[r2SCAN and HSE06] MnSe [P63mc]: largest longitudinal e = 0.20 C/m², largest longitudinal d = 5.3 pC/N, largest shear d = 7.6 pC/N, size of hydrostatic d = 0.7 pC/N, largest longitudinal g = 71.3 mV m/N, largest thickness coupling k2 = 0.6 %
[PBEsol+U] calcite-type VBO3: static permittivity = 10.0
[r2SCAN+rVV10] Cs4 O4 Zr1 [#14]: rms displacement at 298 K (Cs, a) = 0.148 Å, rms displacement at 298 K (Cs, b) = 0.160 Å, rms displacement at 298 K (Cs, c) = 0.146 Å, rms displacement at 298 K (Zr, a) = 0.113 Å, rms displacement at 298 K (Zr, b) = 0.126 Å, rms displacement at 298 K (Zr, c) = 0.114 Å
[r²SCAN] OsGa2 [Fddd]: hole Frohlich coupling = 0.287, hole polaron binding = 7.1 meV, hole polaron mass = 0.21 m_e, mean longitudinal polar phonon = 24 meV
[r²SCAN] Cd3 Mg1 O4 [#215] (remark: signs depend on the cell's orientation): electrons' part of the Pockels coefficient (r41) = 5.36 pm/V
[r2SCAN+rVV10] Au1 La1 S2 [#7]: spontaneous polarisation = 3.5 μC/cm², switching barrier upper bound = 0.4 meV/atom, polar well depth upper bound = 0.4 meV/atom, ideal switching field upper bound = 1.0 MV/cm, non-polar reference's energy above the crystal = 0.4 meV/atom
[r2SCAN + SOC] Mo2 S1 Se2 Te1 [#156] (remark: The undoped crystal's own electrons and holes change the coefficient by 10 μV/K or more up to 10²⁰ per cm³ at 300 K, up to 10²⁰ at 600 K and up to 10²¹ at 900 K, and the second set's often at heavier doping and lower temperature too. Those values hang on the overlap, and on giving electrons and holes the same relaxation time. r2SCAN can close a real gap. HSE06 gives these bands no gap): undoped carriers of each sign (300 K) = 6.5e+19 per cm³, undoped carriers of each sign (600 K) = 1.1e+20 per cm³, undoped carriers of each sign (900 K) = 1.6e+20 per cm³
[HSE06 + SOC] D022 TaGa3, hole carriers: Seebeck coefficient at 300 K (doping 1e+18 per cm³) = -10 μV/K, Seebeck coefficient at 300 K (doping 1e+19 per cm³) = -10 μV/K, Seebeck coefficient at 300 K (doping 1e+20 per cm³) = -10 μV/K, Seebeck coefficient at 300 K (doping 1e+21 per cm³) = 19 μV/K
[r2SCAN+rVV10] O6 Pd2 Sn1 [#12] (remark: without LO-TO splitting): top optical phonon = 591 cm-1
[r²SCAN] B1 Cl2 K1 O3 Zn2 [#155]: highest phonon frequency = 1343 cm-1, highest longitudinal phonon frequency at gamma = 1331 cm-1, mean phonon frequency = 355 cm-1, Debye temperature of the mean phonon frequency = 681 K, widest phonon gap = 290 cm-1, zero point energy = 66.0 meV/atom
[r2SCAN + SOC] Se4 Sn1 Y2 [#12], negative charge carriers (e⁻) (remark: The undoped crystal's own electrons and holes change the coefficient by 10 μV/K or more up to 10¹⁸ per cm³ at 900 K, and the second set's often at heavier doping and lower temperature too. Those values hang on the gap, and on giving electrons and holes the same relaxation time. r2SCAN usually makes a gap too narrow. HSE06 gives these bands a gap of 1.20 eV): Seebeck coefficient at 600 K (doping 1e+18 per cm³) = -632 μV/K, Seebeck coefficient at 600 K (doping 1e+19 per cm³) = -434 μV/K, Seebeck coefficient at 600 K (doping 1e+20 per cm³) = -240 μV/K, Seebeck coefficient at 600 K (doping 1e+21 per cm³) = -74 μV/K
[HSE06 + SOC] Ag1 Cu1 La2 O2 S2 [#115], hole carriers: Seebeck coefficient at 300 K (doping 1e+18 per cm³) = 565 μV/K, Seebeck coefficient at 300 K (doping 1e+19 per cm³) = 369 μV/K, Seebeck coefficient at 300 K (doping 1e+20 per cm³) = 185 μV/K, Seebeck coefficient at 300 K (doping 1e+21 per cm³) = 60 μV/K
[HSE06 + SOC] In2 S1 Te2 [#44]: undoped Seebeck coefficient (900 K) = -540 μV/K
[HSE06 + SOC] AlSiP [R3m], holes: Seebeck coefficient at 600 K (doping 1e+18 per cm³) = 591 μV/K, Seebeck coefficient at 600 K (doping 1e+19 per cm³) = 394 μV/K, Seebeck coefficient at 600 K (doping 1e+20 per cm³) = 204 μV/K, Seebeck coefficient at 600 K (doping 1e+21 per cm³) = 62 μV/K
[r²SCAN] Al2 Cu2 S1 Se3 [#5]: vibrational free energy (50 K) = 37 meV/atom, vibrational free energy (100 K) = 33 meV/atom, vibrational free energy (200 K) = 15 meV/atom, vibrational free energy (298 K) = -12 meV/atom, vibrational free energy (600 K) = -140 meV/atom, vibrational free energy (1000 K) = -367 meV/atom
[r2SCAN + SOC] BaSr5S6 [C2/m], holes: Seebeck coefficient at 300 K (doping 1e+18 per cm³) = 553 μV/K, Seebeck coefficient at 300 K (doping 1e+19 per cm³) = 357 μV/K, Seebeck coefficient at 300 K (doping 1e+20 per cm³) = 178 μV/K, Seebeck coefficient at 300 K (doping 1e+21 per cm³) = 77 μV/K
[r2SCAN+U] majindeite (Mg2Mo3O8), absolute temperature 600 K: cubic forces at classical thermal displacements percent of harmonic = 17, four phonon percent of heat carrying phonons scattering = 4, tunnelling percent of conductivity = 6
[HSE06 + SOC] S3 Sn1 Sr1 [#62], negative charge carriers (e⁻): Seebeck coefficient at 600 K (doping 1e+18 per cm³) = -607 μV/K, Seebeck coefficient at 600 K (doping 1e+19 per cm³) = -410 μV/K, Seebeck coefficient at 600 K (doping 1e+20 per cm³) = -218 μV/K, Seebeck coefficient at 600 K (doping 1e+21 per cm³) = -66 μV/K
[r²SCAN] Dy(SeO3)Cl [Pnma], at 300 K: median speed (heat carriers along the best direction) = 2.2 km/s, median lifetime (heat carriers along the best direction) = 6.1 ps
[r2SCAN + SOC] Ag1 F4 K1 [#140], hole carriers (remark: The holes are so heavy that they may hop rather than move in bands, which the calculation assumes): Seebeck coefficient at 900 K (doping 1e+18 per cm³) = 858 μV/K, Seebeck coefficient at 900 K (doping 1e+19 per cm³) = 660 μV/K, Seebeck coefficient at 900 K (doping 1e+20 per cm³) = 462 μV/K, Seebeck coefficient at 900 K (doping 1e+21 per cm³) = 262 μV/K
[HSE06 + SOC] Pb2AuI7 [P-1], electrons: Seebeck coefficient at 900 K (doping 1e+18 per cm³) = -688 μV/K, Seebeck coefficient at 900 K (doping 1e+19 per cm³) = -515 μV/K, Seebeck coefficient at 900 K (doping 1e+20 per cm³) = -316 μV/K, Seebeck coefficient at 900 K (doping 1e+21 per cm³) = -107 μV/K
[r2SCAN + SOC] matlockite-type BiOI, negative charge carriers (e⁻): highest power factor over relaxation time (300 K) = 6.0 ×10¹⁰ W/(m K² s), highest power factor over relaxation time (600 K) = 11 ×10¹⁰ W/(m K² s), highest power factor over relaxation time (900 K) = 20 ×10¹⁰ W/(m K² s)
[r2SCAN+U+rVV10] InCrCl6 [C2], at 300 K: median free path (heat carriers) = 37 nm, median speed (heat carriers) = 2.2 km/s, median lifetime (heat carriers) = 15 ps
[r²SCAN] MnP-type IrSi (remark: has imaginary modes): most imaginary phonon frequency = -30 cm-1, highest phonon frequency = 455 cm-1